DFT results

HSE06, as a correction to r2SCAN+rVV10 run on ordered Sc₀.₂₅Al₀.₇₅N (Cm, No. 8), (10-1) slab (remark: from the mean of two faces 1.8 eV apart) finished: IP (HSE06, most stable facet) = 6.00 eV, depth of the HSE06 conduction band minimum below the vacuum level = 0.95 eV
HSE06, as a correction to r2SCAN+rVV10 run on PbGeS₂ (P2₁/m, No. 11), (001) slab (remark: about 1.3 eV more on a face of like energy) finished: IP (HSE06, most stable facet) = 4.25 eV, depth of the HSE06 conduction band minimum below the vacuum level = 2.74 eV
HSE06, as a correction to r2SCAN+rVV10 run on BiSb₃S₆ (P2₁/m, No. 11), (100) slab finished: IP (HSE06, most stable facet) = 5.63 eV, depth of the HSE06 conduction band minimum below the vacuum level = 4.03 eV